Simulation summary

compound  system  method  remark  result
the aqueous equilibrium [Al(H2O)6]³⁺ ⇌ [Al(OH)(H2O)5]²⁺ + H⁺  -  ωB97M-V/SMD//B3LYP-D4 with no outer waters and a literature proton hydration energy  this method missed its lab check; the method's mean absolute error on like measurements is 4.1 log units  acid dissociation constant (pKa) at 25 °C -2.9; standard molar Gibbs energy of reaction at 25 °C -16.5 kJ/mol
aqueous hydrolysis step [GeF2(OH)3]⁻ + H2O → [GeF2(OH)4]²⁻ + H⁺  -  DLPNO-CCSD(T)/CBS//B3LYP-D4 plus ωB97M-V/SMD solvation with no outer waters and a literature proton hydration energy  the same calculation in ωB97M-V/SMD missed its lab check; the method's mean absolute error on like measurements is 4.4 log units  acid dissociation constant (pKa) at 25 °C 22.0
the aqueous equilibrium [Zn(C2HO4)(H2O)4]⁺ ⇌ [Zn(C2O4)(H2O)4] + H⁺  ligand, in any protonation state: oxalate  ωB97M-V/C-PCM//B3LYP-D4 with no outer waters and a literature proton hydration energy  the same calculation in ωB97M-V/SMD missed its lab check  acid dissociation constant (pKa) at 25 °C -0.2
aqueous-phase conversion of [NbOF3(OH)(H2O)]⁻ to [NbOF3(OH)2]²⁻ with release of H⁺  -  DLPNO-CCSD(T)/CBS//B3LYP-D4 plus ωB97M-V/SMD solvation with no outer waters and a literature proton hydration energy  the same calculation in ωB97M-V/SMD missed its lab check; the method's mean absolute error on like measurements is 4.4 log units  acid dissociation constant (pKa) at 25 °C 13.4
reaction [Sc(OH)(H2O)5]²⁺ ⇌ [Sc(OH)2(H2O)4]⁺ + H⁺ in aqueous solution  -  PBE0-D3(BJ)/SMD//B3LYP-D4 with 12 explicit outer waters  the same calculation in ωB97M-V/SMD missed its lab check; the method's mean absolute error on like measurements is 2.2 log units  acid dissociation constant (pKa) at 25 °C 5.4
the aqueous equilibrium [NbOF3(H2O)2] ⇌ [NbOF3(OH)(H2O)]⁻ + H⁺  -  ωB97M-V/C-PCM//B3LYP-D4 with no outer waters and a literature proton hydration energy  the same calculation in ωB97M-V/SMD missed its lab check  acid dissociation constant (pKa) at 25 °C -2.0